[HSE12s] A15 SbV3 (space group No. 223) (remark: without LO-TO splitting): top zone-centre optical mode = 292 cm⁻¹
[EV93] Sr4As2ClBr (space group P2/m): m_h* (harmonic average over directions) = 0.810 m_0
[HISS] intermetallic TiIr (space group No. 123): theoretical E_g = 0.0 eV; vs experiment: TiIr (phase not stated): band gap 0 eV (a metal, no gap)
[SevenNet-l3i5 (machine-learned potential)] ordered MnAs1.5P2.5 (space group No. 1) (remark: doubtful): mixing enthalpy with respect to P-1 MnP4 and P-1 MnAs4 = 26.36 meV per atom
[PET-OMAD-S+D3(BJ) (machine-learned potential)] ordered BeS0.5Se0.5 (space group No. 115), under biaxial strain of +2% in the (100) plane: ΔE vs. the undeformed cell = 7.224 meV per atom, mean biaxial stress (tension positive) = 3.767 GPa
[r²SCAN] ordered In0.5Al0.5P (space group No. 122), under biaxial strain of +3% in the (001) plane: ΔE vs. the undeformed cell = 13.82 meV per atom, mean biaxial stress (tension positive) = 3.125 GPa
[PET-OMat-S (machine-learned potential)] ordered LiIn0.75Ga0.25 (space group No. 123) (remark: doubtful: it relaxed to a cell whose proportions differ from the given one's by over 8%): G_VRH = 18.41 GPa, Hill-averaged Young's modulus = 46.16 GPa, C11 = 40.60 GPa, C12 = 26.67 GPa, C13 = 26.04 GPa, C33 = 42.07 GPa
[PET-MAD-S 1.6 (machine-learned potential)] intermetallic ZrIn3 (space group No. 139), under biaxial strain of +2.4% in the (001) plane: volume = 23 Å³ per atom